Calculated properties

Within r2SCAN+rVV10, NiPdV4 in Cmmm, orthorhombic (-3% biaxial strain in the (001) plane) is found to have a D(E) averaged from about 0.2 eV below to about 0.2 eV above EF of 0.983 states/eV per atom, a strain energy of 10.49 meV atom⁻¹ and a mean in-plane stress σ∥ (positive = tensile) of -3.945 GPa.
Within DFT (r2SCAN), Zn2SnO4 in I-42m is found to have a formation energy per atom of -1.51 eV/atom.
Within DFT (r2SCAN), Ge5STe4 in C2/m (remark: doubtful: the gap is so narrow that the bands may be inverted) is found to have a hole effective mass mh* harmonically averaged over directions of 0.019 m0.
Ge2Ta2WZr in I4mm, tetragonal (on the lattice of HfZrTa2Ge2) was studied in DFT-LDA, where its calculated bandgap energy equals 0.00 eV.
Within DFT (r2SCAN), In2RbSe4Tl in P-6m2, hexagonal (-2% biaxial strain in the (10-10) plane) (remark: without LO-TO splitting) is found to have a maximum zone-center phonon frequency (no LO-TO splitting) of 210 cm⁻¹.
ordered Sn0.25Ge0.75 in P3m1, trigonal (-2% uniaxial strain along [11-20]) was studied in r2SCAN-L, where its calculated bandgap energy equals 0.00 eV.
Within r2SCAN+D3(BJ), HfSnSe2Te2 in P-3m1 (-1.2% uniaxial strain along [0001]) is found to have a D(E) averaged from about 0.2 eV below to about 0.2 eV above EF of 0.134 states/eV per atom, a strain energy of 0.427 meV atom⁻¹ and a longitudinal stress in uniaxial tension (+) or compression (−) of -0.392 GPa.
Within hybrid DFT (HSE06), GeN4SiSr2 in I-4, tetragonal is found to have a calculated direct gap Eg,dir of 4.861 eV.